Calculated properties

Within binary-encounter-Bethe (BEB) theory on Hartree-Fock orbitals with an ωB97M-V threshold, gaseous ZnEt(SMe) (name: ethyl(methanethiolato)zinc) (remark: not checked against measurements) is found to have a total electron impact ionisation cross-section at 70 eV of 15.2 Å², a total electron impact ionisation cross-section at 100 eV of 14.7 Å², a total electron impact ionisation cross-section at 200 eV of 11.7 Å², a total electron impact ionisation cross-section at 500 eV of 7.03 Å² and a total electron impact ionisation cross-section at 1000 eV of 4.35 Å².